When MgZn2Se2Te (P3m1) is calculated with LAK, the formation energy from the elements is -0.88 eV/atom.
When Ga2 In1 N6 Sc3 (Pmmm) is calculated with DFT-PBEsol, the formation energy from the elements is -1.00 eV/atom.
When Al3 As1 Ga4 N5 P1 (Cm) is calculated with DFT (LDA) (remark: doubtful: it includes the strain energy of another functional's geometry), the formation energy from the elements is -0.72 eV/atom.
We ran PET-OMat-S (machine-learned potential) on C1 Fe2 Ga1 (C2/m) (remark: not the ground state) and found that its formation energy from the elements is -0.04 eV/atom.
We ran MACE-MPA-0 (machine-learned potential) on CdTiTa (P4/nmm) and found that its formation energy from the elements is -0.01 eV/atom.
When beta-CuCNS (P63mc) is calculated with DFT (LDA) (remark: doubtful: it includes the strain energy of another functional's geometry), the formation energy from the elements is 0.10 eV/atom.
When N3 Ta4 Ti2 (Cm) is calculated with hybrid DFT (HSE06) (remark: doubtful: it includes the strain energy of another functional's geometry), the formation energy from the elements is -1.20 eV/atom.
When Ag2 Bi1 Br3 Cl3 Na1 (P1) is calculated with PET-OMat-S (machine-learned potential), the formation energy from the elements is -0.99 eV/atom.
When Al1 As3 B2 Ga1 P1 (Pm) is calculated with DFT-PBEsol, the formation energy from the elements is -0.05 eV/atom.
When As1 Fe4 P1 (Imma) is calculated with DFT (r2SCAN) (remark: not the ground state; doubtful), the formation energy from the elements is -0.09 eV/atom.
When Ag1 Ga2 Rh3 (P2/m) is calculated with optPBE-vdW, the formation energy from the elements is -0.35 eV/atom.
We ran r2SCAN+rVV10+SOC on Ca1 Cl1 N1 Sr1 (P-3m1) and found that its formation energy from the elements is -1.80 eV/atom.